First-principles data

[GGA-PBEsol] InRhNbLi in #216: longitudinal speed of sound in a polycrystal = 5.381 km/s, transverse speed of sound in a polycrystal = 2.886 km/s, elastic Debye temperature = 385.6 K
[PET-MAD-S 1.6 (machine-learned potential)] K2PdH6 in Fm-3m: longitudinal speed of sound in a polycrystal = 3.771 km/s, transverse speed of sound in a polycrystal = 2.250 km/s, elastic Debye temperature = 302.9 K
[GGA-PBEsol] Co3IrRu in #44: longitudinal speed of sound in a polycrystal = 6.198 km/s, transverse speed of sound in a polycrystal = 3.569 km/s, elastic Debye temperature = 521.7 K
[GFN1-xTB (tight binding)] GaAl3PAs2Sb in #1: longitudinal speed of sound in a polycrystal = 4.948 km/s, transverse speed of sound in a polycrystal = 2.598 km/s, elastic Debye temperature = 304.7 K
[GGA-PBEsol] NaSr4B3N6 in Im-3m: longitudinal speed of sound in a polycrystal = 5.930 km/s, transverse speed of sound in a polycrystal = 3.337 km/s, elastic Debye temperature = 448.4 K
[EAM (force field)] AlCoFe2 in #216: longitudinal speed of sound in a polycrystal = 6.045 km/s, transverse speed of sound in a polycrystal = 3.258 km/s, elastic Debye temperature = 468.9 K
[GGA-PBEsol] Ni4Fe5Mn in #47 (remark: doubtful): longitudinal speed of sound in a polycrystal = 6.369 km/s, transverse speed of sound in a polycrystal = 3.598 km/s, elastic Debye temperature = 541.0 K
[GGA-PBEsol] Al2AgCuSTe3 in #1: longitudinal speed of sound in a polycrystal = 4.154 km/s, transverse speed of sound in a polycrystal = 2.082 km/s, elastic Debye temperature = 235.3 K